DFT results

| compound | space group | case | method | remark | result |
|---|---|---|---|---|---|
| Al1 Ir1 | Pm-3m | free-standing 1.85 nm diameter [100] nanowire, wire stoichiometry Al30Ir30, 60 atoms in the 1D unit cell | r2SCAN meta-GGA | this method missed its lab check on elements' work functions | work function Φ 4.38 eV |
| RhAl (rhodium aluminide) | Pm-3m | free-standing 1.05 nm thick (110) film, 5 atomic planes, ordered array of 8 H adatoms per nm² on the upper surface | RPBE on rescaled r2SCAN geometries | this method missed its lab check on elements' work functions | (Φ_top + Φ_bottom)/2 4.71 eV |
| CHC/t-MoSi2(112), Si-terminated surface | - | 1.24 nm² surface supercell | rev-vdW-DF2 | the surface itself rearranges | work function Φ at 5.6 nm⁻² 4.47 eV; mean Bader charge per adsorbate at 5.6 per nm² -2.27 e; work function Φ at 7.3 nm⁻² 4.19 eV; mean Bader charge per adsorbate at 7.3 per nm² -2.36 e; work function Φ at 8.1 nm⁻² 4.12 eV; mean Bader charge per adsorbate at 8.1 per nm² -2.42 e |
| pseudomorphic Ni on Zn(0001) | - | 1 monolayer | r2SCAN+rVV10 | - | Φ 4.93 eV; minimum interatomic distance between the first monolayer and substrate Zn 2.47 Å; q_Bader per atom (first layer) -0.11 e; abs(μ_spin) per atom (Hirshfeld, top layer) 0.62 μB; d-band center (ε_d) of the topmost layer relative to E_F -1.49 eV |
| CH3CH(CH3)O overlayer on the Al-terminated (110) face of γ-TiAl | - | 1.37 nm² surface supercell | rev-vdW-DF2 | - | work function Φ at 2.9 nm⁻² 3.07 eV; mean Bader charge per adsorbate at 2.9 per nm² -1.00 e; work function Φ at 3.7 nm⁻² 2.90 eV; mean Bader charge per adsorbate at 3.7 per nm² -0.99 e; work function Φ at 4.4 nm⁻² 2.83 eV; mean Bader charge per adsorbate at 4.4 per nm² -0.98 e |
| Cl adatom layer on the (111) face of iridium | - | 1.03 nm² surface supercell | rev-vdW-DF2 | - | work function Φ at 9.7 nm⁻² 6.11 eV; mean Bader charge per adsorbate at 9.7 per nm² -0.29 e; work function Φ at 10.7 nm⁻² 5.95 eV; mean Bader charge per adsorbate at 10.7 per nm² -0.28 e; work function Φ at 11.6 nm⁻² 5.80 eV; mean Bader charge per adsorbate at 11.6 per nm² -0.24 e |
| (001) facet of θ-CuAl2, Al-terminated, with adsorbed CH3C | - | 1.46 nm² surface supercell | rev-vdW-DF2 | the surface itself rearranges | work function Φ at 5.5 nm⁻² 4.10 eV; mean Bader charge per adsorbate at 5.5 per nm² -2.04 e; work function Φ at 6.8 nm⁻² 4.06 eV; mean Bader charge per adsorbate at 6.8 per nm² -2.02 e; work function Φ at 8.2 nm⁻² 4.00 eV; mean Bader charge per adsorbate at 8.2 per nm² -2.02 e |
| Au (gold) | Fm-3m | free-standing 0.44 nm thick (110) film, 3 monolayers | PBEsol on rescaled r2SCAN geometries | this method missed its lab check on elements' work functions | work function Φ 5.23 eV |